DFT results

* Sc2V3Ge4 (Pnma): DFT-r2SCAN Ge 4p orbital occupancy per atom 3.1, occupied Ge 4p band centre relative to E_F -3.23 eV
* LaSc2Ag (P4/mmm): DFT-r2SCAN Ag 4d orbital occupancy per atom 9.7, occupied Ag 4d band centre relative to E_F -5.21 eV